{"formula": "MgAg2SiTe4", "sg": "I-42m", "xc": "DFT (r2SCAN)", "computed VBM–CBM gap [eV]": 1.0}